When a neutral Sb_In center in Ag1 Au2 In1 Sb1 (P3m1, trigonal) (30-site supercell) is calculated with GGA-PBEsol, the density of states within about 0.4 eV of the Fermi level is 0.389 states/eV per atom.
We ran GGA-PBEsol on Al7 Ni5 Pt2 (P2/m, monoclinic) and found that its density of states within about 0.4 eV of the Fermi level is 0.399 states/eV per atom.
We ran GGA-PBEsol on Zn substituting for W in WAs2 (C2/m) (1 in 12) and found that its density of states within about 0.4 eV of the Fermi level is 0.394 states/eV per atom.
When Ga substituting for Zn (site 1 of 4) in IrCoZn6 (Pmm2) (1 in 24) is calculated with GGA-PBEsol, the density of states within about 0.4 eV of the Fermi level is 0.434 states/eV per atom.
We ran GGA-PBEsol on Ga1 La3 O1 (R-3m, rhombohedral) and found that its density of states within about 0.4 eV of the Fermi level is 0.695 states/eV per atom.
We ran HSE on a neutral Va_Pd center (site 5 of 7) in As1 Pd14 Zn1 (Amm2, orthorhombic) (32-site supercell) and found that its density of states within about 0.4 eV of the Fermi level is 0.681 states/eV per atom.
We ran r2SCAN+SOC on a neutral Va_C center (site 2 of 3) in C6 Hf5 Ti1 (P-3m1, trigonal) (36-site supercell) and found that its density of states within about 0.4 eV of the Fermi level is 0.148 states/eV per atom.
When Sc3SbSe2 (C2/c) is calculated with r2SCAN+SOC, the density of states within about 0.4 eV of the Fermi level is 0.534 states/eV per atom.